Simulation summary

r²SCAN gives cubic Ca<sub>3</sub>Ni<sub>6</sub>Ge<sub>2</sub> (space group Im-3m, no. 229) a bulk elastic modulus of 95 GPa.
r²SCAN gives Al2(SeO4)3 (space group R-3) a bulk elastic modulus of 61 GPa.
r²SCAN gives orthorhombic TiO(SO<sub>4</sub>)·H<sub>2</sub>O (space group P2<sub>1</sub>2<sub>1</sub>2<sub>1</sub>, no. 19) a bulk elastic modulus of 35 GPa.
r2SCAN+U gives BaLaCoO4 (space group Cm) a bulk elastic modulus of 130 GPa.
r²SCAN predicts that orthorhombic Mg<sub>2</sub>Cu<sub>2</sub>Ga (space group Immm, no. 71) has a bulk elastic modulus of 80 GPa.
r²SCAN predicts that orthorhombic VCo<sub>6</sub>Al<sub>5</sub> (space group Cmmm, no. 65) has a bulk elastic modulus of 184 GPa.
r²SCAN predicts that BaMgZnS3 (space group Cmcm) has a bulk elastic modulus of 52 GPa.
r²SCAN gives rhombohedral Ba<sub>3</sub>W<sub>2</sub>O<sub>9</sub> (space group R-3m, no. 166) a bulk elastic modulus of 109 GPa.
r2SCAN+rVV10 gives monoclinic C<sub>8</sub>H<sub>10</sub>N<sub>4</sub>OS<sub>2</sub> (space group P2<sub>1</sub>, no. 4) a bulk elastic modulus of 13 GPa.
r2SCAN+rVV10 gives triclinic C<sub>13</sub>H<sub>7</sub>Cl<sub>3</sub>O<sub>3</sub> (space group P-1, no. 2) a bulk elastic modulus of 13 GPa.
r²SCAN gives Ba6Ga5O (space group R-3c) a bulk elastic modulus of 32 GPa.
r2SCAN+U gives orthorhombic NiSeO<sub>3</sub> (space group Pnma, no. 62) a bulk elastic modulus of 115 GPa.
r²SCAN gives orthorhombic Zr<sub>3</sub>PN<sub>6</sub> (space group Cmc2<sub>1</sub>, no. 36) a bulk elastic modulus of 208 GPa.
r2SCAN+rVV10 gives CaLaRh (space group R-3m) a bulk elastic modulus of 29 GPa.
r²SCAN predicts that cubic MgCu<sub>2</sub> (space group Fd-3m, no. 227) has a bulk elastic modulus of 104 GPa. Experimentally, it has a bulk modulus of 89.4 GPa (Voigt average from measured stiffnesses).
r²SCAN gives Co3Ga3Ge (space group R-3m) a bulk elastic modulus of 163 GPa.
r²SCAN gives tetragonal Zr<sub>3</sub>VPd<sub>12</sub> (space group P4/mmm, no. 123) a bulk elastic modulus of 183 GPa.
r2SCAN+U gives Cr4V2O9 (space group P-3c1) a bulk elastic modulus of 230 GPa.
r²SCAN predicts that hexagonal HfTiCSb (space group P6<sub>3</sub>mc, no. 186) has a bulk elastic modulus of 149 GPa.
r²SCAN predicts that orthorhombic Ba<sub>2</sub>RhZn<sub>3</sub> (space group Fmmm, no. 69) has a bulk elastic modulus of 37 GPa.
r²SCAN gives tetragonal CaAuAl (space group P4/nmm, no. 129) a bulk elastic modulus of 66 GPa.
r²SCAN predicts that orthorhombic Nb<sub>2</sub>CoPt<sub>5</sub> (space group Amm2, no. 38) has a bulk elastic modulus of 255 GPa.
r²SCAN predicts that orthorhombic Pt<sub>2</sub>HfSi (space group Cmcm, no. 63) has a bulk elastic modulus of 223 GPa.
r2SCAN+rVV10 gives BaAgAuGeS4 (space group C2) a bulk elastic modulus of 42 GPa.
r2SCAN+rVV10 gives Ba4AsP (space group P4/mmm) a bulk elastic modulus of 30 GPa.
r²SCAN predicts that tetragonal BaIrSnGe<sub>2</sub> (space group I4mm, no. 107) has a bulk elastic modulus of 87 GPa.
r²SCAN predicts that cubic BaBe<sub>13</sub> (space group Fm-3c, no. 226) has a bulk elastic modulus of 89 GPa.
r²SCAN gives hexagonal ScOsGe (space group P-62m, no. 189) a bulk elastic modulus of 179 GPa.
r²SCAN predicts that orthorhombic CuInS<sub>2</sub> (space group Pnma, no. 62) has a bulk elastic modulus of 77 GPa. As measured, CuInS2 (chalcopyrite, I-42d) has a bulk modulus of 71.1 GPa.
r²SCAN predicts that monoclinic Ti<sub>3</sub>Ta<sub>2</sub>NbC<sub>6</sub> (space group C2/m, no. 12) has a bulk elastic modulus of 294 GPa.
r²SCAN gives cubic HfCoIrIn (space group F-43m, no. 216) a bulk elastic modulus of 182 GPa.
r²SCAN predicts that ScZrIn (space group P63/mmc) has a bulk elastic modulus of 84 GPa.